DFT results

Q: What does PBEsol give for orthorhombic ordered Cd₀.₄Zn₀.₆S₀.₆Se₀.₄ (#44) (under biaxial strain of +3% in the (010) plane, other dimensions fixed) (remark: doubtful: two programs disagree under PBEsol)?
A: The strain energy is 18.07 meV/atom.

Task: estimate the PBEsol result for orthorhombic Ca₂S₄Th (#65) ([001] axis strained uniaxially by -4.5%).
Answer: strain energy 15.58 meV/atom and stress along the uniaxial loading direction (positive for tension) -4.156 GPa

Task: estimate the r²SCAN+D4 result for orthorhombic NOP (#24) ([100] axis strained uniaxially by -1.6%).
Answer: strain energy 0.996 meV/atom and stress along the uniaxial loading direction (positive for tension) -1.650 GPa

Task: estimate the PET-MAD-S 1.6 (machine-learned potential) result for tetragonal AuIr₄PdZn₆ (#139) ([001] axis strained uniaxially by +2%).
Answer: strain energy 2.179 meV/atom and stress along the uniaxial loading direction (positive for tension) 2.395 GPa

Q: What does PET-OMat-S (machine-learned potential) give for trigonal ordered Mg₀.₇₅Zn₀.₂₅O (#156) ((0001) in-plane biaxial strain of +0.75%)?
A: The strain energy is 0.968 meV/atom and the avg. in-plane stress (+ = tension) is 1.659 GPa.

Q: What does TM give for tetragonal AlBN₂ (#115) ((110) in-plane biaxial strain of +1.5%)?
A: The strain energy is 4.784 meV/atom and the avg. in-plane stress (+ = tension) is 6.446 GPa.

Task: estimate the PBEsol result for wurtzite BeO (P63mc) (+1.5% biaxial strain in the (11-20) plane).
Answer: strain energy 4.204 meV/atom and avg. in-plane stress (+ = tension) 7.231 GPa

Q: What does rigid-ion Morse (force field) give for pyrite-type SnO2 (Pa-3) (+1% uniaxial strain along [111])?
A: The strain energy is 1.055 meV/atom and the stress along the uniaxial loading direction (positive for tension) is 3.043 GPa.